Calculated properties

The reaction TiCl3* → TiCl2* + Cl* (further dissociation; following TiCl4 → TiCl3* + Cl*; the grafted Ti is bonded to three Ru of the surface) on adsorbate-free Ru(0001) (periodic surface cell, 1.01 nm²) was studied in r²SCAN+rVV10 (remark: not checked against measurements; a higher saddle may lie on the way; the forward barrier counts from a state in which a bond has already changed; the saddle covers only a later part of the step; the saddle covers only part of the step; the starting surface has a lower form), where its barrier for the reverse reaction equals 0.25 eV.

the gas-phase dissociation Co(CO)(NO)(NMe3) → Co(CO)(NO) + NMe3 was studied in B2GP-PLYP-D3(BJ)//ωB97X-D3(BJ) (remark: not checked against measurements), where its bond dissociation energy at 0 K equals 0.83 eV.

Within DFT-r2SCAN, the N_i–Zr_Al complex in wurtzite aluminium nitride [P6_3mc] (charge +1, C1 but nearly Cs symmetry, local vibrational mode: the only one, mainly a stretch of N-N) (remark: the structure changed as it relaxed) is found to have a harmonic wavenumber shift Δν for ¹⁵N-for-¹⁴N substitution at the defect's nitrogen atom of -20.2 cm^-1 and a ¹⁴N → ¹⁵N isotope shift of the harmonic frequency for an N atom 1.35 Å from the defect N atom of -22.4 cm^-1.

Within r²SCAN ΔSCF, the N_i–Al_Ga complex in hexagonal gallium mononitride (charge +3, atom: Al with 5 N at 1.86 to 2.19 Å and 3 Ga at 2.68 Å, part of the defect) (remark: such values missed their lab check, which had only other elements) is found to have an Al 2p XPS chemical shift vs. Al on the Ga site (q = 0) of 1.67 eV, an initial-state contribution to the Al 2p core-level shift relative to substitutional Al on the Ga site in charge state 0 of 1.71 eV and a core-hole screening contribution to the Al 2p binding-energy shift with respect to substitutional Al_Ga with charge 0 of -0.04 eV.